Within HSE12s, PtRhZr (P63/mmc) (keeping the TiRhPt lattice) is found to have a D(E) averaged from about 0.2 eV below to about 0.2 eV above E_F of 0.408 states/eV per atom.
Within vdW-DF2, AsSc4Se3 (Cmmm) is found to have a lowest q = 0 optical phonon frequency ν_opt (minus sign if imaginary) of 81.37 cm⁻¹.
Within TPSS, RuTa4W (P4/mmm) is found to have a D(E) averaged from about 0.2 eV below to about 0.2 eV above E_F of 0.506 states/eV per atom.
Within DFT-HSE06, GeNa2PbSe4 (Cm) is found to have a unit cell dimension a of 7.608 Å, a b lattice parameter of 10.38 Å, a lattice constant c of 6.265 Å, a ρ of 5.185 g/cm³, a mean nearest-neighbor separation of 2.590 Å and a β (conventional cell) of 123.8 degrees.
Within DFT-r2SCAN, LiMoOsAl (F-43m) (-1.2% biaxial strain in the (001) plane) is found to have a volume per atom of 14 Å^3/atom.
Within DFT-HSE06, Br4Cs3Fr (Cmmm) ((010) biaxial strain, ε = -1.5%) is found to have a theoretical direct gap E_g,dir of 5.380 eV.
Ag2Ba2Cl2SeTe (P4mm) was studied in DFT-HSE06, where its lowest q = 0 optical phonon frequency ν_opt (minus sign if imaginary) equals 29.28 cm⁻¹.
LiP3Si2 (Imm2) (applied [001]–[100] shear of +1.5%) was studied in SevenNet-l3i5 (machine-learned potential), where its ΔE vs. the undeformed cell equals 0.500 meV/atom and its τ equals 0.556 GPa.
Br2ClRb3 (Immm) was studied in DFT-r2SCAN, where its unit cell dimension a equals 4.818 Å, its b lattice parameter equals 6.834 Å, its lattice constant c equals 14.48 Å, its ρ equals 3.147 g/cm³, its mean nearest-neighbor separation equals 3.376 Å and its mean bond length at the Br site for 6-fold coordination equals 3.439 Å.
OS2W (P6/mmm) was studied in PET-MAD-S 1.6 (machine-learned potential) (remark: doubtful: the cell and its end members may not have kept one structure), where its energy of mixing ΔE_mix (reference states: WO3 and WS3, both in space group P6/mmm) equals -2.759 meV/atom.
CuGeSb (P213) was studied in DFT-r2SCAN, where its lowest q = 0 optical phonon frequency ν_opt (minus sign if imaginary) equals 45.44 cm⁻¹.
Within DFT-PBEsol, SnSi3O8 (C2/m) is found to have a Voigt–Reuss–Hill shear modulus of 163.6 GPa, a Young's modulus (Voigt–Reuss–Hill average) of 406.7 GPa, a Poisson's ratio (Hill) of 0.243, a polycrystalline P-wave velocity of 9.650 km/s and a v_t (polycrystal) of 5.621 km/s.
Within PET-OMat-S (machine-learned potential), CuGa2Mo2Ni2Ru (C222) (remark: without LO-TO splitting) is found to have a top zone-centre optical mode of 270 cm⁻¹.
Within DFT-HSE06, SrZn5 (F-43m) is found to have an E_form of 0.0 eV/atom.
Cu4PdSr (P-6m2) was studied in DFT-r2SCAN, where its unit cell dimension a equals 5.226 Å, its lattice constant c equals 4.108 Å, its ρ equals 7.660 g/cm³ and its mean nearest-neighbor separation equals 2.614 Å.
Within DFT-r2SCAN, GeInTe2 (R-3m) (-1% uniaxial strain parallel to [1-100]) is found to have a unit cell dimension a of 4.279 Å, a lattice constant c of 21.24 Å, a ρ of 6.506 g/cm³, a mean nearest-neighbor separation of 3.016 Å, a smallest first-neighbour distance of tellurium of 2.993 Å and a maximum first-shell Te–neighbour separation r_max of 3.100 Å.
barium thioaluminate (BaAl2S4) (I422) was studied in PET-OMAD-S (machine-learned potential), where its C44 equals 19.23 GPa, its Poisson's ratio (Hill) equals 0.255, its polycrystalline P-wave velocity equals 4.409 km/s, its v_t (polycrystal) equals 2.528 km/s and its Debye temperature from elastic constants equals 286.5 K.
Naples yellow (Pb2Sb2O7) (Imma) was studied in DFT-r2SCAN, where its directional harmonic mean hole mass ⟨1/m_h*⟩⁻¹ equals 1.612 m_0.
Within DFT-r2SCAN, AlNi2 (I4/mcm) (8 GPa) is found to have a volume per atom of 11 Å^3/atom.
Within rSCAN, AlPtSr (P-62m) is found to have a volume per atom of 22 Å^3/atom.
wurtzite ZnS (P63mc) (+0.75% shear strain between [0001] and [1-100]) was studied in DFT-r2SCAN, where its mean nearest-neighbor separation equals 2.333 Å, its smallest first-neighbour distance of sulfur equals 2.332 Å and its maximum first-shell S–neighbour separation r_max equals 2.337 Å.
GaB4As5 (Cm) was studied in DFT-PBEsol, where its CBM effective mass equals 0.29 m_0.
Cd3S3TeZn (R3m) was studied in HISS, where its theoretical direct gap E_g,dir equals 2.148 eV.
Ca5S6Sr (C2/m) was studied in v2-sregTM, where its directional harmonic mean hole mass ⟨1/m_h*⟩⁻¹ equals 0.532 m_0.